DFT results

PBE+D3(BJ) predicts that a phosphorus-on-arsenic substitution (site 7 of 7) in SbAs<sub>7</sub> (Pm, monoclinic) (substitution level 1/28) has a ΔE<sub>sub</sub> of 0.17 eV.

PBEsol predicts that a cobalt-on-nickel substitution in LaNiSi (I4<sub>1</sub>md, tetragonal) (-1.5% biaxial strain in the (001) plane (indexed on the ordered cell), 1 in 10) has a ΔE<sub>sub</sub> of 0.44 eV.

r2SCAN+rVV10 gives a platinum-on-rhodium substitution (12-fold site) in Rh<sub>3</sub>Si<sub>2</sub> (P-3m1, trigonal) (substitution level 1/18) (remark: doubtful: it includes the strain energy of another functional's geometry) a ΔE<sub>sub</sub> of 0.24 eV.

PBEsol predicts that a substitutional hafnium dopant in alpha-titanium (P6<sub>3</sub>/mmc, hexagonal) (+1.6% (0001) epitaxial strain, dopant fraction 1/36) has a ΔE<sub>sub</sub> of 0.10 eV.

PBE gives a bismuth-on-germanium substitution in GeSi<sub>9</sub> (I-4, tetragonal) (substitution level 1/4) a ΔE<sub>sub</sub> of 1.55 eV.

AM05 predicts that a germanium-on-bismuth substitution in BiRuO<sub>3</sub> (R3c, rhombohedral) (substitution level 1/6) (remark: doubtful: it includes the strain energy of another functional's geometry) has a ΔE<sub>sub</sub> of 0.52 eV.

PBEsol predicts that a copper-on-cobalt substitution in CsCo<sub>2</sub>As<sub>2</sub> (I4/mmm, tetragonal) (substitution level 1/10) has a ΔE<sub>sub</sub> of 1.17 eV.

PET-OMat-S+D3(BJ) (machine-learned potential) gives an aluminum-on-tin substitution (site 2 of 2) in ZrSn<sub>2</sub>SSe<sub>5</sub> (P3m1, trigonal) (substitution level 1/8) a ΔE<sub>sub</sub> of -0.44 eV.